stannite CuInSe4Zn2 by DFT (r2SCAN) -> size of the Zn NMR quadrupolar coupling CQ 1.36 MHz, highest-frequency Zn NQR line 0.408 MHz, Vzz at the In nucleus -0.95 ×10²¹ V/m², asymmetry parameter of the electric field gradient at In 0.00, size of the In NMR quadrupolar coupling CQ 17.7 MHz, highest-frequency In NQR line 2.95 MHz